Simulation summary

H interstitial near the amorphous HfO<sub>2</sub>/amorphous SiO<sub>2</sub> interface, 2.3 Å into the amorphous SiO2 from interface 2, bonded to 1 O at charge +1, bonded to 1 Si at charge -1 by hybrid DFT (HSE06) (remark: one site in one model; shallow levels aren't counted; its depth differs with its charge) -> most stable defect charge state with the Fermi energy at the amorphous HfO<sub>2</sub> valence-band edge 1 e, q(E<sub>F</sub> = E<sub>CBM</sub>), a-HfO<sub>2</sub> -1 e
a-HfO<sub>2</sub>/a-Al<sub>2</sub>O<sub>3</sub> interface with a nearby oxygen vacancy, 1.9 Å into the amorphous Al2O3 from interface 2, at a site bonded to 3 Al + 1 Hf by HISS (remark: one site in one model; shallow levels aren't counted; a nearby site is lower; a lower state of another sort isn't counted; a lower structure may be missing) -> most stable defect charge state with the Fermi energy at the amorphous HfO<sub>2</sub> valence-band edge 2 e, q(E<sub>F</sub> = E<sub>CBM</sub>), a-HfO<sub>2</sub> 0.00 e